Calculated properties

Calculations on 10H-ZnS (-3% axial strain in the [1-100] direction) with PBEsol yield a conduction-band effective mass of 0.17 m_0. Experimentally, unstrained ZnS (phase not stated) has an electron mass of 0.27 m_e.

With LDA, we obtain for Mo2SeS3 (space group P3m1) (-0.8% biaxial strain in the (0001) plane) a conduction-band effective mass of 0.57 m_0.

With PBEsol, we obtain for cubic perovskite ZnKF3 (+2% axial strain in the [001] direction) a conduction-band effective mass of 0.44 m_0.

Calculations on Zr2HfSiO8 (space group I-4, No. 82) (at 15 gigapascals) with PBE (remark: doubtful) yield a conduction-band effective mass of 1.40 m_0.

Calculations on Pb2HfSnO6 (space group P4/mmm) with PBE yield a conduction-band effective mass of 0.29 m_0.

With PBE+D3(BJ), we obtain for B2NP (space group Cmm2) (at 1.5 GPa) (remark: doubtful: the gap is so narrow that the bands may be inverted) a conduction-band effective mass of 0.41 m_0.

Calculations on ordered Ga0.5Al0.5N (space group P3m1, No. 156) (+2% axial strain in the [0001] direction) with LDA yield a conduction-band effective mass of 0.26 m_0.

Calculations on GaAl2AsSb2 (space group P3m1) with LDA yield a conduction-band effective mass of 0.12 m_0.